Simulation summary

r2SCAN meta-GGA predicts that ordered Rb0.5K0.5BiO3 in Fm-3m, cubic has a modulus of rigidity (G) of 80 GPa and a modulus of elasticity of 191 GPa. In experiments on O5Ta2 (phase not stated), the cohesive energy is 7.16 eV per atom (atomization enthalpy at 298 K, from measured heats, thermochemical cycle). In experiments on O5Ta2 (rhombic), the density is 8.2 g/cm³. r2SCAN meta-GGA gives O5Ta2 in Pmmn, orthorhombic a theoretical density of 7.59 g cm⁻³, an E_hull (compound itself excluded from the hull) of 13 meV per atom and a cohesive energy per atom of 7.34 eV atom⁻¹. r2SCAN meta-GGA gives AgAsSe in Pnma, orthorhombic a formation energy from the elements of -0.09 eV atom⁻¹. r2SCAN meta-GGA gives a BaLaS4Sc2Se2Tl(1 1 -1) slab in Cc, monoclinic a surface energy γ of 0.48 J/m^2. DFT (PBEsol) gives CuOPbSe in P4/nmm, tetragonal a formation energy from the elements of -0.61 eV atom⁻¹. r2SCAN meta-GGA gives CaF2LaO4P in Cc, monoclinic a net magnetization of 0.00 μ_B/atom. r²SCAN+rVV10 gives a Bi3I6Te2Tl(01-15) slab in R-3m, rhombohedral a surface energy γ of 0.21 J/m^2. DFT (PBEsol) gives B2Hf2Re in P4/mbm, tetragonal a net magnetization of 0.00 μ_B/atom. HSE06 hybrid DFT gives Cs2Mg2O12S3 in P2_13, cubic an ε_s of 6.6. r2SCAN meta-GGA predicts that ordered Hf0.5Zr0.5O2 in Cmmm, orthorhombic (temperature: 300, grain: 20) has a κ_L along the highest-κ direction at 300 K (r2SCAN, BTE) of 27.73 W m⁻¹ K⁻¹, an average lattice thermal conductivity κ_L at 300 K without isotope scattering (Boltzmann transport equation, r2SCAN) of 20.12 W m⁻¹ K⁻¹, a fractional four-phonon contribution to the inverse lifetime of heat-carrying phonons at 300 K from Boltzmann transport theory at the r2SCAN level of 5.5 %, a MFP below which phonons contribute 50% of κ_lat at 300 K (r²SCAN, BTE) of 35.2 nm, a lattice thermal conductivity κ_a at 300 K from r2SCAN BTE calculations of 15.16 W m⁻¹ K⁻¹ and a b-axis κ_l at T = 300 K obtained by solving the BTE with the r²SCAN functional of 16.89 W m⁻¹ K⁻¹. r²SCAN+U predicts that CrWO4 in Cmmm (temperature: 300) has a four-phonon scattering fraction for heat-carrying modes at 300 K from the Boltzmann transport equation with r2SCAN+U of 2.8 % and a r2SCAN+U BTE phonon MFP at 50% thermal conductivity accumulation at 300 K of 70.9 nm. r²SCAN+rVV10 gives Ba2BiO6Pb in R-3, rhombohedral a mean atomic volume of 16.0 Å^3/atom. r2SCAN meta-GGA gives YTc2 in C2/c a modulus of rigidity (G) of 24 GPa and a modulus of elasticity of 69 GPa. r²SCAN+rVV10 gives CaCo2NiO6 in P-31m, trigonal a net magnetization of 0.00 μ_B/atom. r2SCAN meta-GGA gives Cu3Mn in P6_3/mmc, hexagonal a formation energy from the elements of -0.01 eV atom⁻¹. HSE06 hybrid DFT gives FeO6Pb2Ru in I4mm, tetragonal (remark: with spin-orbit coupling) an E_hull (compound itself excluded from the hull) of 53 meV per atom.